Computed values

Crystal & Symmetry & System & Functional & Remark & Result \\
\hline
zinc-blende GeSi & F-43m & C on Ge's site, ordered model, neutral, 1e20 defects/cm³ & PBEsol (partly with r2SCAN force constants) + T-matrix and Boltzmann transport & the same calculation in r2SCAN missed its lab check; the real, disordered material conducts heat much less well & κ_ph at 300 K for a 20 nm phonon-boundary scattering length 7.10 W m⁻¹ K⁻¹; κ_ph at 300 K for a 100 nm phonon-boundary scattering length 15.2 W m⁻¹ K⁻¹; κ_ph at 300 K for a 1000 nm phonon-boundary scattering length 33.4 W m⁻¹ K⁻¹ \\
ZnInGaO4 & R3m & interstitial H, ordered model, charge +1, no free-carrier scattering, 1e20 defects/cm³, averaged over directions & r2SCAN + T-matrix and Boltzmann transport & this method missed its lab check on dopants that give free carriers; the defect's scattering is probably a little low; the real, disordered material conducts heat much less well; rough, as an atom is too loosely held to be harmonic & lattice thermal conductivity at 300 K with defect scattering from force-constant changes only (defect mass neglected) 18.9 W m⁻¹ K⁻¹ \\
4H-silicon carbide & - & Fe-on-Si substitution, polytype 4H, Si h-site, defect charge -1, spin 2S = 5, no carrier-phonon scattering, N_def = 1×10²⁰ cm⁻³, orientational average & r2SCAN + T-matrix and Boltzmann transport & this method missed its lab check on dopants that give free carriers; the defect's scattering is probably a little low; leaves out scattering by the defect's spin or reorientation & lattice thermal conductivity at 300 K with defect scattering from force-constant changes only 318 W m⁻¹ K⁻¹ \\
diamond (carbon) & - & substitutional S impurity, charge state +1, 1 unpaired electron, free-carrier scattering neglected, defect concentration 1 × 10²⁰ cm⁻³ & r2SCAN + T-matrix and Boltzmann transport & this method missed its lab check on dopants that give free carriers; leaves out scattering by the defect's spin or reorientation & phonon thermal conductivity at 300 K with the defect's mass mismatch but unchanged force constants 944 W m⁻¹ K⁻¹; lattice thermal conductivity at 300 K with defect scattering from force-constant changes only 703 W m⁻¹ K⁻¹ \\
baddeleyite-type hafnium dioxide & - & As-on-O substitution, 3-fold O site, q = -1, As relaxed off-site, 1e20 cm⁻³ defects, no phonon-carrier scattering, isotropic average & r2SCAN + T-matrix and Boltzmann transport & this method missed its lab check on dopants that give free carriers; the host's anharmonic force constants fit less well than usual & phonon thermal conductivity at 300 K with the defect's mass mismatch but unchanged force constants 12.5 W m⁻¹ K⁻¹ \\
MgO (magnesia) & Fm-3m & B-on-Mg substitution, defect charge -1, B in a relaxed off-site position, scattering by free carriers excluded, 1e20 defects per cm³ & HSE06 (partly with r2SCAN force constants) + T-matrix and Boltzmann transport & the same calculation in r2SCAN missed its lab check on dopants that give free carriers & phonon thermal conductivity at 300 K with the defect's mass mismatch but unchanged force constants 52.4 W m⁻¹ K⁻¹ \\
α-aluminium oxide & - & P-on-Al substitution, direction-averaged, q = +2, n_def = 1e20 cm⁻³, carrier-phonon scattering not included & PBEsol (partly with r2SCAN force constants) + T-matrix and Boltzmann transport & the same calculation in r2SCAN missed its lab check on dopants that give free carriers; the defect's scattering is probably a little low & κ_ph at 300 K for a 20 nm phonon-boundary scattering length 11.3 W m⁻¹ K⁻¹; κ_ph at 300 K for a 100 nm phonon-boundary scattering length 18.6 W m⁻¹ K⁻¹; κ_ph at 300 K for a 1000 nm phonon-boundary scattering length 27.6 W m⁻¹ K⁻¹ \\
α-gallia & R-3c & Mo-on-Ga substitution, 1×10²⁰ cm⁻³ of defects in the +3 charge state, neglecting phonon-carrier scattering & r2SCAN + T-matrix and Boltzmann transport & this method missed its lab check on dopants that give free carriers; the defect's scattering is probably a little low; the change in the bonds probably reaches beyond the atoms calculated & lattice thermal conductivity perpendicular to the c axis at 300 K 13.1 W m⁻¹ K⁻¹; lattice thermal conductivity along the c axis at 300 K 14.0 W m⁻¹ K⁻¹ \\
w-aluminum nitride & - & O-on-N substitution, off-centre O configuration, q = -1, n_def = 1 × 10^20 cm^-3, phonon–electron scattering omitted, directional avg. & r2SCAN + T-matrix and Boltzmann transport & this method missed its lab check on dopants that give free carriers & phonon thermal conductivity at 300 K with the defect's mass mismatch but unchanged force constants 344 W m⁻¹ K⁻¹ \\
c-boron phosphide & - & Mo-on-B substitution, 1 × 10^20 defects per cm^3, each with charge +1 and 2 unpaired electrons, no phonon scattering by free carriers & PBEsol (partly with r2SCAN force constants) + T-matrix and Boltzmann transport & the same calculation in r2SCAN missed its lab check on dopants that give free carriers; leaves out scattering by the defect's spin or reorientation; from a small supercell, whose images affect the defect strongly & κ_ph at 300 K for a 20 nm phonon-boundary scattering length 24.5 W m⁻¹ K⁻¹; κ_ph at 300 K for a 100 nm phonon-boundary scattering length 50.5 W m⁻¹ K⁻¹; κ_ph at 300 K for a 1000 nm phonon-boundary scattering length 77.4 W m⁻¹ K⁻¹ \\
cubic indium sesquioxide & - & C-on-O substitution, relaxed off-site C, interstitial–vacancy-like configuration, defect charge +4, excluding scattering by free electrons and holes & HSE06 (partly with r2SCAN force constants) + T-matrix and Boltzmann transport & the same calculation in r2SCAN missed its lab check on dopants that give free carriers; the defect's scattering is probably a little low; the change in the bonds probably reaches beyond the atoms calculated; rough, as an atom is too loosely held to be harmonic & lattice contribution to the thermal conductivity at 300 K with 1 × 10¹⁷ defects per cm³ 12.7 W m⁻¹ K⁻¹; κ_L at 300 K with 1 × 10¹⁸ defects/cm³ 12.7 W m⁻¹ K⁻¹; phononic thermal conductivity at 300 K with 1 × 10¹⁹ defects per cubic centimetre 11.9 W m⁻¹ K⁻¹; κ_L at 300 K with 1 × 10²⁰ defects/cm³ 8.63 W m⁻¹ K⁻¹ \\
hexagonal gallium(III) nitride & - & Zr-on-Ga substitution, 1×10²⁰ cm⁻³ of defects in the +1 charge state, neglecting phonon-carrier scattering & PBEsol (partly with r2SCAN force constants) + T-matrix and Boltzmann transport & the same calculation in r2SCAN missed its lab check on dopants that give free carriers; the defect's scattering is probably a little low; from a small supercell, whose images affect the defect strongly & lattice thermal conductivity perpendicular to the c axis at 300 K 150 W m⁻¹ K⁻¹; lattice thermal conductivity along the c axis at 300 K 135 W m⁻¹ K⁻¹ \\
beta-silicon nitride & - & Nb-on-Si substitution, +1 charge state, excluding phonon scattering by free carriers, isotropic average & PBEsol (partly with r2SCAN force constants) + T-matrix and Boltzmann transport & the same calculation in r2SCAN missed its lab check on dopants that give free carriers; the defect's scattering is probably a little low; may not be converged in the phonon mesh; rough, as it's largely extrapolated to long waves; this method makes the pure crystal's conductivity far too high & 300 K lattice thermal conductivity at a defect density of 1E21 cm-3 22.4 W m⁻¹ K⁻¹ \\
cubic aluminum arsenide & - & F-on-As substitution, neutral, F relaxed off-center, resembling a vacancy-interstitial pair & r2SCAN + T-matrix and Boltzmann transport & this method missed its lab check & lattice contribution to the thermal conductivity at 300 K with 1 × 10¹⁷ defects per cm³ 100 W m⁻¹ K⁻¹; κ_L at 300 K with 1 × 10¹⁸ defects/cm³ 95.7 W m⁻¹ K⁻¹; phononic thermal conductivity at 300 K with 1 × 10¹⁹ defects per cubic centimetre 71.0 W m⁻¹ K⁻¹; κ_L at 300 K with 1 × 10²⁰ defects/cm³ 30.3 W m⁻¹ K⁻¹; 300 K lattice thermal conductivity at a defect density of 1E21 cm-3 10.4 W m⁻¹ K⁻¹ \\
zinc blende gallium(III) arsenide & F-43m & Cu-on-Ga substitution, 1×10²⁰ cm⁻³ of defects in the -2 charge state, neglecting phonon-carrier scattering & PBEsol (partly with r2SCAN force constants) + T-matrix and Boltzmann transport & the same calculation in r2SCAN missed its lab check on dopants that give free carriers; the defect's scattering is probably a little low; the change in the bonds probably reaches beyond the atoms calculated & lattice thermal conductivity at 300 K with defect scattering from force-constant changes only 29.7 W m⁻¹ K⁻¹ \\
rutile GeO2 & P42/mnm & Y on Ge's site, charge -1, no free-carrier scattering, 1e20 defects/cm³ & PBEsol (partly with r2SCAN force constants) + T-matrix and Boltzmann transport & the same calculation in r2SCAN missed its lab check on dopants that give free carriers; the defect's scattering is probably a little low; rough, as an atom is too loosely held to be harmonic & lattice thermal conductivity perpendicular to the c axis at 300 K 29.0 W m⁻¹ K⁻¹; lattice thermal conductivity along the c axis at 300 K 46.6 W m⁻¹ K⁻¹ \\